| compound | symmetry | functional | result |
|---|---|---|---|
| orthorhombic Y4Au3Ga | Pmm2, orthorhombic | r2SCAN meta-GGA | electrons per atom (filled shells, Ga 4p) 2.6; band centre from the Fermi level (filled shells, Ga 4p) -1.79 eV |
| monoclinic CaHfZnSb3 | P21/m, monoclinic | r2SCAN+rVV10 | electrons per atom (filled shells, Hf 5d) 3.0; band centre from the Fermi level (filled shells, Hf 5d) -2.49 eV; electrons per atom (filled shells, Zn 3d) 10; band centre from the Fermi level (filled shells, Zn 3d) -7.49 eV; electrons per atom (filled shells, Sb 5s) 1.7; band centre from the Fermi level (filled shells, Sb 5s) -9.15 eV |
| SrCa5Zn4 | P4/mmm | r2SCAN meta-GGA | electrons per atom (filled shells, Zn 3d) 10; band centre from the Fermi level (filled shells, Zn 3d) -7.15 eV |
| monoclinic Na3YIn2O6 | C2/m, monoclinic | r2SCAN meta-GGA | electrons per atom (filled shells, Y 4d) 1.2; band centre from the valence band top (filled shells, Y 4d) -2.25 eV; electrons per atom (filled shells, In 5s) 0.6; band centre from the valence band top (filled shells, In 5s) -4.19 eV; electrons per atom (filled shells, In 5p) 0.7; band centre from the valence band top (filled shells, In 5p) -2.36 eV |
| orthorhombic La3InAl | Cmcm, orthorhombic | r2SCAN meta-GGA | electrons per atom (filled shells, In 5p) 1.9; band centre from the Fermi level (filled shells, In 5p) -1.51 eV; electrons per atom (filled shells, Al 3p) 1.9; band centre from the Fermi level (filled shells, Al 3p) -1.42 eV |
| tetragonal Sc2Rh4Ir2C | I4/mmm, tetragonal | r2SCAN meta-GGA | electrons per atom (filled shells, C 2p) 3.2; band centre from the Fermi level (filled shells, C 2p) -6.32 eV |
| tetragonal CaCu4Si2 | I4/mcm, tetragonal | r2SCAN meta-GGA | electrons per atom (filled shells, Cu 3d) 9.7; band centre from the Fermi level (filled shells, Cu 3d) -3.68 eV; electrons per atom (filled shells, Si 3p) 3.7; band centre from the Fermi level (filled shells, Si 3p) -3.62 eV |
| Pu2Ir3Al | R-3m | r2SCAN meta-GGA | electrons per atom (filled shells, Pu 6d) 2.5; band centre from the Fermi level (filled shells, Pu 6d) -3.19 eV; electrons per atom (filled shells, Pu 5f) 5.3; band centre from the Fermi level (filled shells, Pu 5f) -1.26 eV; electrons per atom (filled shells, Ir 5d) 7.9; band centre from the Fermi level (filled shells, Ir 5d) -2.90 eV |
| monoclinic Co4GeN | C2/c, monoclinic | r2SCAN meta-GGA | electrons per atom (filled shells, Co 3d) 7.8; band centre from the Fermi level (filled shells, Co 3d) -2.30 eV; electrons per atom (filled shells, Ge 4s) 1.4; band centre from the Fermi level (filled shells, Ge 4s) -10.10 eV; electrons per atom (filled shells, Ge 4p) 3.1; band centre from the Fermi level (filled shells, Ge 4p) -4.81 eV |
| cubic Lu4PdGa12 | Im-3m, cubic | r2SCAN meta-GGA | electrons per atom (filled shells, Lu 5d) 2.4; band centre from the Fermi level (filled shells, Lu 5d) -3.04 eV; electrons per atom (filled shells, Lu 4f) 14; band centre from the Fermi level (filled shells, Lu 4f) -5.24 eV; electrons per atom (filled shells, Pd 4d) 9.2; band centre from the Fermi level (filled shells, Pd 4d) -4.16 eV |
| rhombohedral KAg2RhF6 | R-3, rhombohedral | r2SCAN meta-GGA | electrons per atom (filled shells, K 3p) 6.0; band centre from the valence band top (filled shells, K 3p) -11.95 eV; electrons per atom (filled shells, Ag 4d) 9.9; band centre from the valence band top (filled shells, Ag 4d) -1.44 eV; electrons per atom (filled shells, Rh 4d) 7.1; band centre from the valence band top (filled shells, Rh 4d) -1.87 eV |
| orthorhombic Ag4O2N2S | Pna21, orthorhombic | r2SCAN meta-GGA | electrons per atom (filled shells, S 3p) 1.3; band centre from the valence band top (filled shells, S 3p) -7.77 eV |